DFT results

1. electron-impact cracking of Ru(CO)₃ gas to Ru(CO)₂⁺ + CO + 2e⁻: ωB97M-V//ωB97X-D3(BJ) (remark: not checked against measurements; unsure, as CCSD(T) disagrees) thermodynamic threshold energy at 0 K 8.74 eV
2. the gas-phase dissociative ionization e⁻ + WCp2H2 → WCpH2⁺ + Cp + 2 e⁻: PBE0-D3(BJ)//ωB97X-D3(BJ) (remark: not checked against measurements) thermodynamic threshold energy at 0 K 12.18 eV
3. gas-phase dissociative ionization e⁻ + AcOEt → CH3C(O)OCH2⁺ + CH3 + 2 e⁻, parent molecule: ethyl acetate: B2GP-PLYP-D3(BJ)//ωB97X-D3(BJ) (remark: this method's mean absolute error is over its lab check's limit) thermodynamic threshold energy at 0 K 10.81 eV
4. electron-impact ion-pair formation from gas-phase PtOBr giving PtBr⁺ and O⁻: ωB97M-V//ωB97X-D3(BJ) (remark: not checked against measurements; unsure, as CCSD(T) disagrees; a ground state's spin is unsure; spin-contaminated) thermodynamic threshold energy at 0 K 11.39 eV
5. gas-phase dissociative electron attachment e⁻ + SiMe2(NMe2) → SiMe2 + NMe2⁻: ωB97M-V//ωB97X-D3(BJ) (remark: not checked against measurements) thermodynamic threshold energy at 0 K 2.30 eV
6. the gas-phase dissociative electron attachment e⁻ + InH2(OiPr) → InH2⁻ + OiPr: r2SCAN-D4//ωB97X-D3(BJ) (remark: not checked against measurements) thermodynamic threshold energy at 0 K 1.89 eV
7. dissociative electron attachment to gas-phase SnFBr₂ yielding Br⁻ and SnFBr: r2SCAN-D4//ωB97X-D3(BJ) (remark: not checked against measurements) thermodynamic threshold energy at 0 K -1.82 eV
8. gas-phase ion-pair formation e⁻ + SnMe3(CH2SiMe3) → SnMe3⁻ + CH2SiMe3⁺ (rearranged) + e⁻: ωB97M-V//ωB97X-D3(BJ) (remark: not checked against measurements) thermodynamic threshold energy at 0 K 7.83 eV
9. gas-phase dissociative electron attachment e⁻ + InEt → In⁻ + C2H5: B2GP-PLYP-D3(BJ)//ωB97X-D3(BJ) (remark: not checked against measurements; an atom's spin-orbit lowering may be too small) thermodynamic threshold energy at 0 K 1.70 eV
10. gas-phase dissociative ionization e⁻ + BMe(NMe3) → B(NMe3) + CH3⁺ + 2 e⁻: ωB97M-V//ωB97X-D3(BJ) (remark: not checked against measurements) thermodynamic threshold energy at 0 K 13.39 eV
11. dissociative electron attachment to gas-phase ZrF₃Cl yielding F⁻ and ZrF₂Cl: r2SCAN-D4//ωB97X-D3(BJ) (remark: not checked against measurements) thermodynamic threshold energy at 0 K 3.36 eV
12. Cl-atom loss on electron ionization of gaseous MoSCl₄ (products: MoSCl₃⁺ + Cl + 2 e⁻): B2GP-PLYP-D3(BJ)//ωB97X-D3(BJ) (remark: not checked against measurements) thermodynamic threshold energy at 0 K 10.32 eV
13. gas-phase dissociative ionization e⁻ + SiCl2(NMe3) → SiCl(NMe3)⁺ + Cl + 2 e⁻: CCSD(T)//ωB97X-D3(BJ) (remark: not checked against measurements) thermodynamic threshold energy at 0 K 10.23 eV
14. PF₃⁻ + Ni DEA channel of gaseous Ni(PF₃): r2SCAN-D4//ωB97X-D3(BJ) (remark: not checked against measurements; the double hybrid and the other functionals disagree; an electronic state is unsure) thermodynamic threshold energy at 0 K 1.81 eV
15. gas-phase ion-pair formation e⁻ + NHSiMe3 → (CH3)2SiNH⁺ + CH3⁻ + e⁻, parent molecule: trimethylsilylaminyl radical: ωB97M-V//ωB97X-D3(BJ) (remark: not checked against measurements) thermodynamic threshold energy at 0 K 9.99 eV
16. gas-phase electron-impact dissociative ionization SnCl₃(OAc) + e⁻ → OAc⁺ (rearranged) + SnCl₃ + 2e⁻: B2GP-PLYP-D3(BJ)//ωB97X-D3(BJ) (remark: not checked against measurements) thermodynamic threshold energy at 0 K 11.21 eV
17. the gas-phase dissociative ionization e⁻ + CuCl(C2Me2) → Cu(C2Me2)⁺ + Cl + 2 e⁻, C2Me2: 2-butyne: PBE0-D3(BJ)//ωB97X-D3(BJ) (remark: not checked against measurements) thermodynamic threshold energy at 0 K 10.70 eV
18. Cl-atom loss on electron ionization of gaseous Hf(GeH₃)Cl₃ (products: Hf(GeH₃)Cl₂⁺ + Cl + 2 e⁻): B2GP-PLYP-D3(BJ)//ωB97X-D3(BJ) (remark: not checked against measurements) thermodynamic threshold energy at 0 K 12.77 eV
19. dissociative ionization of gaseous GeOBr into GeO + Br⁺ + 2 e⁻ by electron impact: ωB97M-V//ωB97X-D3(BJ) (remark: not checked against measurements) thermodynamic threshold energy at 0 K 12.49 eV
20. O-atom loss on electron ionization of gaseous OsO₂F (products: OsOF⁺ + O + 2 e⁻): PBE0-D3(BJ)//ωB97X-D3(BJ) (remark: not checked against measurements; a ground state's spin is unsure) thermodynamic threshold energy at 0 K 15.59 eV
21. the gas-phase dissociative ionization e⁻ + GaCl2(dmp) → GaCl2 + dmp⁺ (rearranged) + 2 e⁻, dmp: 3-dimethylaminopropyl: B2GP-PLYP-D3(BJ)//ωB97X-D3(BJ) (remark: not checked against measurements) thermodynamic threshold energy at 0 K 9.17 eV
22. dissociative electron attachment to gas-phase W(O)H yielding H⁻ and WO: r2SCAN-D4//ωB97X-D3(BJ) (remark: not checked against measurements; a ground state's spin is unsure) thermodynamic threshold energy at 0 K 2.41 eV
23. gas-phase dissociative ionization e⁻ + BMe3 → BMe2⁺ + CH3 + 2 e⁻: ωB97M-V//ωB97X-D3(BJ) (remark: not checked against measurements) thermodynamic threshold energy at 0 K 10.35 eV
24. the gas-phase dissociative ionization e⁻ + GaMe(AsH3) → GaMe⁺ + AsH3 + 2 e⁻: ωB97M-V//ωB97X-D3(BJ) (remark: not checked against measurements) thermodynamic threshold energy at 0 K 7.89 eV
25. gas-phase dissociative ionization e⁻ + PCl2(SMe) → PCl2 + SMe⁺ + 2 e⁻: PBE0-D3(BJ)//ωB97X-D3(BJ) (remark: not checked against measurements) thermodynamic threshold energy at 0 K 11.73 eV
26. dissociative electron attachment to gas-phase Co(SiH₃)(CO) forming SiH₃⁻ and Co(CO): CCSD(T)//ωB97X-D3(BJ) (remark: not checked against measurements) thermodynamic threshold energy at 0 K 1.28 eV
27. I-atom loss on electron ionization of gaseous SnBr₂I (products: SnBr₂⁺ + I + 2 e⁻): B2GP-PLYP-D3(BJ)//ωB97X-D3(BJ) (remark: not checked against measurements) thermodynamic threshold energy at 0 K 10.35 eV
28. O-atom loss on electron ionization of gaseous WOBr₂ (products: WBr₂⁺ + O + 2 e⁻): CCSD(T)//ωB97X-D3(BJ) (remark: not checked against measurements; some of this molecule's thresholds have a large triples correction; a ground state's spin is unsure) thermodynamic threshold energy at 0 K 15.55 eV
29. gas-phase dissociative ionization e⁻ + GaMe(SMe) → GaMe⁺ + SMe + 2 e⁻: r2SCAN-D4//ωB97X-D3(BJ) (remark: not checked against measurements) thermodynamic threshold energy at 0 K 9.71 eV
30. gas-phase dissociative electron attachment e⁻ + SbHMe → SbH + CH3⁻: ωB97M-V//ωB97X-D3(BJ) (remark: not checked against measurements) thermodynamic threshold energy at 0 K 2.18 eV
31. gas-phase dissociative electron attachment e⁻ + AsCl2(NHtBu) → AsCl(NHtBu) + Cl⁻: r2SCAN-D4//ωB97X-D3(BJ) (remark: not checked against measurements) thermodynamic threshold energy at 0 K -0.24 eV
32. gas-phase dissociative electron attachment e⁻ + SiMe2(NMe2)2 → SiMe2(NMe2)⁻ + NMe2: ωB97M-V//ωB97X-D3(BJ) (remark: not checked against measurements) thermodynamic threshold energy at 0 K 3.26 eV